First-principles data

Within optB88-vdW//rev-vdW-DF2, SiHCl2(a) → SiHCl(a) + Cl(a) on the Ru(0001) facet (remark: the same calculation in rev-vdW-DF2 missed its lab check; the barrier may be far too high, as the path may not begin at the reactant's lowest pose) is found to have an activation barrier from the adsorbed reactant of 0.53 eV. the reaction cyclo[C(CHCH2)CCHCHCH]* → cyclo[C(CH)CCHCHCH]* + CH2* on Si-terminated IrSi(011) (axes b < a < c) was studied in r²SCAN+rVV10//rev-vdW-DF2 (remark: the same calculation in rev-vdW-DF2 missed its lab check), where its activation barrier from the adsorbed reactant equals 1.50 eV. Within RPBE//rev-vdW-DF2, the reaction cyclo[C(CH2CH3)CH2CH2CH2CH2]* → cyclo[C(CH2CH3)CH2CH2CH2CH]* + H* on Mo(110) is found to have an activation barrier from the adsorbed reactant of 0.25 eV. bond scission in Mo(C6H6)(NH2)* to give Mo(C6H6)* and NH2* on a β-Mo2N(001) slab terminated by Mo and N atoms was studied in optB88-vdW//rev-vdW-DF2 (remark: the same calculation in rev-vdW-DF2 missed its lab check), where its activation barrier from the adsorbed reactant equals 0.68 eV. the elementary step Al(CH3CH(CH2)CH3)Cl2* ⟶ AlCl2* + CH3CH(CH2)CH3* on Al/Ni-terminated NiAl(110) was studied in RPBE//rev-vdW-DF2, where its activation barrier from the adsorbed reactant equals 0.74 eV and its energy of the transition state relative to the gas-phase reactant equals 0.31 eV. the reaction Ni(acac)* → Ni* + acac* on Si-terminated NiSi2(111) (acac: acetylacetonate) was studied in optB88-vdW//rev-vdW-DF2 (remark: the same calculation in rev-vdW-DF2 missed its lab check; the barrier may be far too high, as the path may not begin at the reactant's lowest pose; an earlier saddle may be higher), where its activation barrier from the adsorbed reactant equals 0.72 eV. CH2C(O)CHCCHCH(a) → CH2C(O)CHCCHC(a) + H(a) on the Rh(111) facet was studied in optB88-vdW//rev-vdW-DF2 (remark: the same calculation in rev-vdW-DF2 missed its lab check), where its activation barrier from the adsorbed reactant equals 0.59 eV. the reaction cyclo[C(CC)CCHCHCH]* → cyclo[CCCHCHCH]* + C2* on Al/Ir-terminated IrAl(110) was studied in r²SCAN+rVV10//rev-vdW-DF2 (remark: the same calculation in rev-vdW-DF2 missed its lab check; a much lower path may exist), where its activation barrier from the adsorbed reactant equals 1.75 eV.